Task: estimate the MACE-MPA-0 (machine-learned potential) result for TaNbC2 in P4/mmm (1 + 1 superlattice).
Answer: arithmetic mean of the Voigt and Reuss shear moduli 199.2 GPa, Young's modulus E in the Hill approximation 504.9 GPa, polycrystalline Poisson's ratio ν (Hill average) 0.268, speed of sound (longitudinal, polycrystalline) 7.577 km/s, polycrystalline shear wave velocity 4.268 km/s and Debye temperature derived from elastic moduli 629.8 K

Task: estimate the PET-OMat-S (machine-learned potential) result for Mo3Ag in Pm-3m.
Answer: arithmetic mean of the Voigt and Reuss shear moduli 82.81 GPa, Young's modulus E in the Hill approximation 218.8 GPa, c11 250.7 GPa, c12 179.9 GPa, c44 144.5 GPa and polycrystalline Poisson's ratio ν (Hill average) 0.321